Computed values

* Mg₆Se₅S in #12: r2SCAN+rVV10 static permittivity εs in the screened Coulomb potential of a point charge 16.3
* CuMgGaTe₃ in #8: r2SCAN+rVV10 static permittivity εs in the screened Coulomb potential of a point charge 10.9
* SrPb₃S₄ in #65: r2SCAN+rVV10 static permittivity εs in the screened Coulomb potential of a point charge 117.4
* Cu₃TaSe₃S in #160: r2SCAN static permittivity εs in the screened Coulomb potential of a point charge 6.7
* Cs₂Sn₂O₃ in #62: r2SCAN static permittivity εs in the screened Coulomb potential of a point charge 7.5
* TlZrF₅ in #14: r2SCAN static permittivity εs in the screened Coulomb potential of a point charge 20.2
* weberite-type Sm₃TaO₇ in #20: r2SCAN static permittivity εs in the screened Coulomb potential of a point charge 23.2
* NaY(SO₄)₂ in #82: r2SCAN static permittivity εs in the screened Coulomb potential of a point charge 10.7
* NaSi in #15: r2SCAN static permittivity εs in the screened Coulomb potential of a point charge 14.2
* BeP₂ in #14: r2SCAN static permittivity εs in the screened Coulomb potential of a point charge 8.8
* Ho₆WO₁₂ in #148: r2SCAN static permittivity εs in the screened Coulomb potential of a point charge 21.5
* CaSi7P10 in P1: r2SCAN static permittivity εs in the screened Coulomb potential of a point charge 16.4
* ordered PbSe₀.₅S₀.₅ in #166: r2SCAN+rVV10 static permittivity εs in the screened Coulomb potential of a point charge 206.2
* ordered In₀.₂₅Al₀.₇₅As in #215: r2SCAN static permittivity εs in the screened Coulomb potential of a point charge 11.2
* ordered MgSe₀.₂S₀.₈ in #139: r2SCAN+rVV10 static permittivity εs in the screened Coulomb potential of a point charge 15.1
* Ca₂V₂O₇ in #2: r2SCAN static permittivity εs in the screened Coulomb potential of a point charge 13.0
* Ba2Zr3S8 in C2/m: r2SCAN+rVV10 static permittivity εs in the screened Coulomb potential of a point charge 19.3
* GaAl₂As₃ in #9: r2SCAN static permittivity εs in the screened Coulomb potential of a point charge 11.2
* Cs₂SiS₃ in #12: r2SCAN static permittivity εs in the screened Coulomb potential of a point charge 7.1
* ordered Ga₀.₈₇₅Al₀.₁₂₅P in #216: r2SCAN static permittivity εs in the screened Coulomb potential of a point charge 11.1
* K2TeSe3 in P21/c: r2SCAN+rVV10 static permittivity εs in the screened Coulomb potential of a point charge 6.6
* CuZn₂GaTe₄ in #121: r2SCAN+rVV10 static permittivity εs in the screened Coulomb potential of a point charge 11.5
* AsTeS₂ in #1: r2SCAN static permittivity εs in the screened Coulomb potential of a point charge 7.2
* LiCu₂TaSe₄ in #111: r2SCAN static permittivity εs in the screened Coulomb potential of a point charge 5.7